Computed values

Crystal, System, Method, Remark, Result
gaseous Ru(allyl)Br(CO)2, name: (allyl)bromodicarbonylruthenium, ωB97X-D3(BJ), -, shortest distance from the central ruthenium atom to a ligand carbon atom 1.803 angstrom; center-to-ligand d_max(Ru–C) 2.199 angstrom; distance between Ru and Br 2.460 angstrom; minimum bond angle θ(Br–Ru–C) 93 °; largest Br–Ru–C bond angle 103 °; Br-Ru-allyl angle 126 degrees
gaseous Ru(EtCp)Me(CO)⁻, "doublet, anion of: carbonyl(ethylcyclopentadienyl)(methyl)ruthenium", ωB97X-D3(BJ), -, shortest distance from the central ruthenium atom to a ligand carbon atom 1.812 angstrom; center-to-ligand d_max(Ru–C) 2.305 angstrom; angle between two Ru–C bonds 93 °; smallest C-Ru-EtCp angle 129 degrees; largest C-Ru-EtCp angle 136 degrees
gaseous RuCpEt(CO)2, -, PBE0-D3(BJ), -, shortest Ru-C bond length (center to ligand) 1.850 angstrom; upper end of the range of central Ru to ligand C distances 2.274 angstrom; intrinsic atomic orbital partial charge on the central ruthenium 0.64 e; Bader charge of the central Ru atom 0.78 e
gaseous RuCpEt(CO)⁺, "doublet, cation of: carbonyl(cyclopentadienyl)(ethyl)ruthenium", ωB97X-D3(BJ), -, shortest distance from the central ruthenium atom to a ligand carbon atom 1.925 angstrom; center-to-ligand d_max(Ru–C) 2.268 angstrom; angle between two Ru–C bonds 85 °; minimum C–Ru–Cp angle 120 °; largest C–Ru–Cg angle (Cg = Cp ring centroid) 127 °
gaseous Ru(EtCp)Et⁻, "doublet, anion of: ethyl(ethylcyclopentadienyl)ruthenium", ωB97X-D3(BJ), -, shortest distance from the central ruthenium atom to a ligand carbon atom 2.096 angstrom; center-to-ligand d_max(Ru–C) 2.254 angstrom; C-Ru-EtCp angle 146 degrees
gaseous Ru(C2H5)Cp(CO)2, -, PBE0-D3(BJ), -, "shortest Ru-C distance from center to ligand 1.852 angstrom; largest central-atom-to-ligand Ru-C bond distance 2.277 angstrom; central-atom Ru partial charge, IAO scheme 0.64 e; Bader charge on the central Ru 0.78 e"
gaseous Ru(CO)3⁻, "doublet, anion of: tricarbonylruthenium", ωB97X-D3(BJ), -, shortest distance from the central ruthenium atom to a ligand carbon atom 1.834 angstrom; center-to-ligand d_max(Ru–C) 1.882 angstrom; narrowest C–Ru–C angle 96 °; maximum C-Ru-C angle 132 °
gaseous Ru(CO)4, name: tetracarbonylruthenium, ωB97X-D3(BJ), -, shortest distance from the central ruthenium atom to a ligand carbon atom 1.912 angstrom; center-to-ligand d_max(Ru–C) 1.949 angstrom; narrowest C–Ru–C angle 91 °; maximum C-Ru-C angle 175 °
gaseous RuCpEt(CO)2⁻, "doublet, anion of: dicarbonyl(cyclopentadienyl)(ethyl)ruthenium", ωB97X-D3(BJ), -, shortest distance from the central ruthenium atom to a ligand carbon atom 1.804 angstrom; center-to-ligand d_max(Ru–C) 2.400 angstrom; narrowest C–Ru–C angle 86 °; maximum C-Ru-C angle 92 °; minimum C–Ru–Cp angle 121 °; largest C–Ru–Cg angle (Cg = Cp ring centroid) 132 °
gaseous Ru(CO)4(SMe2), -, PBE0-D3(BJ), -, "shortest Ru-C bond length (center to ligand) 1.885 angstrom; upper end of the range of central Ru to ligand C distances 1.933 angstrom; R(Ru-S), central atom-ligand 2.419 angstrom; intrinsic atomic orbital partial charge on the central ruthenium 0.45 e; Bader charge of the central Ru atom 0.67 e"
gaseous Ru(allyl)Br⁺, "quartet, cation of: (allyl)bromoruthenium", ωB97X-D3(BJ), a ground state's spin is unsure, shortest distance from the central ruthenium atom to a ligand carbon atom 2.142 angstrom; center-to-ligand d_max(Ru–C) 2.193 angstrom; distance between Ru and Br 2.309 angstrom; Br-Ru-allyl angle 158 degrees
Ru(0001) under a methylated silica monolayer that faces it with 2 methyl groups and 2 hydroxyl groups per Si8O12 cell, a model of a low-k dielectric, r²SCAN+rVV10, an idealized interface, shortest ruthenium-carbon distance 3.15 angstrom; shortest ruthenium-hydrogen distance 2.60 angstrom; shortest ruthenium-oxygen distance 2.28 angstrom; shortest ruthenium-silicon distance 3.74 angstrom; work function including the monolayer's own dipole 3.66 eV; Bader charge of the monolayer per cell -0.14 e
gaseous Ru(CO)3(py)⁻, "doublet, anion of: tricarbonyl(pyridine)ruthenium", ωB97X-D3(BJ), -, shortest distance from the central ruthenium atom to a ligand carbon atom 1.857 angstrom; center-to-ligand d_max(Ru–C) 1.886 angstrom; distance between Ru and N 2.071 angstrom; narrowest C–Ru–C angle 89 °; maximum C-Ru-C angle 132 °; minimum bond angle θ(C–Ru–N) 97 °
gaseous Ru(C6H6)(C4H6)⁻, "doublet, anion of: (benzene)(butadiene)ruthenium", ωB97X-D3(BJ), the ion is at best metastable, shortest distance from the central ruthenium atom to a ligand carbon atom 2.094 angstrom; center-to-ligand d_max(Ru–C) 2.622 angstrom; C4H6-Ru-C6H6 angle 175 degrees
gaseous Ru(chd)(CO)3, "chd: 1,3-cyclohexadiene", PBE0-D3(BJ), -, shortest Ru-C bond length (center to ligand) 1.906 angstrom; upper end of the range of central Ru to ligand C distances 2.203 angstrom; intrinsic atomic orbital partial charge on the central ruthenium 0.64 e; Bader charge of the central Ru atom 0.76 e
gaseous Ru(C4H6)(CO)3⁻, "doublet, rearranged, anion of: (butadiene)tricarbonylruthenium", ωB97X-D3(BJ), -, shortest d(Ru–C) 1.865 angstrom